Compound & Symmetry & System & Theory & Result & experiment \\
\hline
hexagonal URhAl & P-62m, No. 189 & [0001] axis strained uniaxially by +2.25% & HSE06 hybrid DFT & density of states within about 0.2 eV of the Fermi level 0.482 states/eV per atom; spin polarisation near the Fermi level 7.11 %; largest spin moment on one atom 1.987 μB & unstrained URhAl (ZrNiAl type, P-62m): ordered moment = 0.94 μB (for U, polarized neutron diffraction) \\
tetragonal WMoPd₄ & P4/mmm, No. 123 & +1.5% shear deformation between [001] and [110] & GGA-PBEsol & density of states within about 0.2 eV of the Fermi level 0.753 states/eV per atom; energy relative to the unstrained cell 1.146 meV/atom; shear stress 1.896 GPa & - \\
orthorhombic Mg₄Sn₃ & Immm, No. 71 & +5.4% shear deformation between [100] and [010] & r2SCAN meta-GGA & density of states within about 0.2 eV of the Fermi level 0.370 states/eV per atom; energy relative to the unstrained cell 2.696 meV/atom; shear stress 0.672 GPa & - \\
orthorhombic Ni₄CuAl₃ & Pmmm, No. 47 & - & WC & density of states within about 0.2 eV of the Fermi level 0.579 states/eV per atom & - \\
cubic Mo₃W₅ & Im-3m, No. 229 & lattice parameters set to Nb₃W₅ values & HSE06 hybrid DFT & density of states within about 0.2 eV of the Fermi level 0.373 states/eV per atom & - \\
tetragonal CdPt₄PdSb & P4/mmm, No. 123 & - & optB86b-vdW & density of states within about 0.2 eV of the Fermi level 0.389 states/eV per atom & - \\
trigonal PbFe₂Cl₆ & P-31m, No. 162 & lattice parameters set to PbMn₂Cl₆ values & revTPSS & density of states within about 0.2 eV of the Fermi level 1.081 states/eV per atom; spin polarisation near the Fermi level -100 %; largest spin moment on one atom 3.540 μB & - \\
hexagonal Hf₃IrAu₂Al₃ & P-62m, No. 189 & at 12 GPa & HSE06 hybrid DFT & density of states within about 0.2 eV of the Fermi level 0.297 states/eV per atom & - \\
Ti2Ag5 & R-3m & at 6 GPa & MS-PBEl & density of states within about 0.2 eV of the Fermi level 0.539 states/eV per atom & - \\
monoclinic VNi₂Si & P2₁/m, No. 11 & at 15 GPa & GGA-PBEsol & density of states within about 0.2 eV of the Fermi level 0.659 states/eV per atom & - \\
cubic CdO & Fm-3m, No. 225 & [001] axis strained uniaxially by -1.5% & GGA-PBEsol & density of states within about 0.2 eV of the Fermi level 0.195 states/eV per atom; mean Fermi velocity 2.274 10⁵ m/s; energy relative to the unstrained cell 1.288 meV/atom; uniaxial stress, positive in tension -2.178 GPa & - \\
NbW2S3Te2Se & Cm & - & r2SCAN+rVV10+SOC & density of states within about 0.2 eV of the Fermi level 0.321 states/eV per atom & - \\